With DSH, we obtain for PbGeTeO6 in P-6c2 a calculated band-gap energy of 4.56 eV.
Calculations on In₃WMo₂O₁₂ in C2/m (on the lattice of Mo2WAl3O12) with PBEsol yield a calculated band-gap energy of 0.00 eV.
Calculations on RuTiO₃ in R3c with GW (G0W0 from r2SCAN) yield a calculated band-gap energy of 0.99 eV.
Calculations on C₅H₁₀N₂O₆ in P2₁ (at 4 GPa) with rVV10 yield a calculated band-gap energy of 4.57 eV.
In experiments on Mg0.5Zn0.5O (alloy), the band gap is 4.5 eV (film). With PBEsol+D3, we obtain for MgZnO2 in Cm (+1.6% biaxial strain in the (001) plane) a calculated band-gap energy of 1.88 eV.
Calculations on MnBeO₂ in I-42d (on the lattice of BeCdO2) with r2SCAN yield a calculated band-gap energy of 1.39 eV.
Calculations on Pt₇Cr₃ in C2/m with HSE06 yield a calculated band-gap energy of 0.00 eV.
Calculations on MoNbTi₂S₈ in Pmm2 (+2% uniaxial strain along [100]) with HSE06 yield a calculated band-gap energy of 0.00 eV.
With MS-B86bl, we obtain for Ga₃PtCd₃Ge₂ in P-62m (at 6 GPa) a calculated band-gap energy of 0.00 eV.
Calculations on silver dicyanamide (AgC₂N₃) in Pnma with mTASK yield a calculated band-gap energy of 4.85 eV.
With TM, we obtain for AlOs₃ in Fm-3m a calculated band-gap energy of 0.00 eV.
With OFR2, we obtain for MoPt3Si5 in P3m1 a calculated band-gap energy of 0.00 eV.